Calculated properties

Li2Ca2Ta3O10 [No. 139] by r2SCAN => plasma frequency along a 3.09 eV, plasma frequency along b 3.09 eV, plasma frequency along c 0.19 eV
Cs2Sb3Te6 [C2/m] by r²SCAN+rVV10 => plasma frequency along a 1.75 eV, plasma frequency along b 1.70 eV, plasma frequency along c 1.44 eV, highest plasma frequency of any direction 2.27 eV
In11S16 [No. 115] by r²SCAN+rVV10 => plasma frequency along a 2.10 eV, plasma frequency along b 2.10 eV, plasma frequency along c 1.85 eV, highest plasma frequency of any direction 2.10 eV
Rb2HgAsBr6 [No. 225] by r²SCAN+rVV10 => plasma frequency along a 2.80 eV, plasma frequency along b 2.80 eV, plasma frequency along c 2.80 eV, highest plasma frequency of any direction 2.80 eV
BaCu2As2 [I4/mmm] by r²SCAN+rVV10 => plasma frequency along a 4.65 eV, plasma frequency along b 4.65 eV, plasma frequency along c 3.23 eV, highest plasma frequency of any direction 4.65 eV